Simulation summary

crystal, symmetry, case, functional, remark, result
GaAs, F-43m, "ordered alloy with Cd on 1 of 8 Ga sites, neutral Ga7CdAs8 cell of symmetry F-43m, in shear on (111) along [11-2], other stresses relaxed", PBEsol, -, true shear stress τ at γ = 1.4% 0.31 GPa; true shear stress τ at γ = 3.5% 0.77 GPa; true shear stress τ at γ = 7% 1.52 GPa; true shear stress τ at γ = 10.5% 2.23 GPa; true shear stress τ at γ = 14% 2.86 GPa; true shear stress τ at γ = 17.5% 3.40 GPa
germanium, "Fd-3m, No. 227", "ordered alloy with O substituting for 1 of 16 Ge atoms, Ge15O, Imm2, net charge 0, shear plane (111), shear direction [11-2], other σij = 0", RPBE, "the cell distorts with no load, and only one orientation of that was followed", true shear stress τ at γ = 1.4% 0.38 GPa; true shear stress τ at γ = 3.5% 0.92 GPa; true shear stress τ at γ = 7% 1.72 GPa; true shear stress τ at γ = 10.5% 2.39 GPa; true shear stress τ at γ = 14% 2.90 GPa; true shear stress τ at γ = 17.5% 3.28 GPa
stannic oxide, "P4_2/mnm, No. 136", "rutile-type lattice, shear plane (001), shear direction [010], with relaxation of all other stresses", RPBE, -, true shear stress τ at γ = 1.4% 1.13 GPa; true shear stress τ at γ = 3.5% 2.82 GPa; true shear stress τ at γ = 7% 5.55 GPa; true shear stress τ at γ = 10.5% 8.17 GPa; true shear stress τ at γ = 14% 10.6 GPa; true shear stress τ at γ = 17.5% 12.8 GPa
tungsten carbide, "P-6m2, No. 187", "WC prototype, fully relaxed shear in the (10-11)[-12-10] slip system", r2SCAN, -, true shear stress τ at γ = 19.7% 37.9 GPa; true shear stress τ at γ = 21% 37.7 GPa; true shear stress τ at γ = 22.8% 36.3 GPa; true shear stress τ at γ = 24.5% 34.2 GPa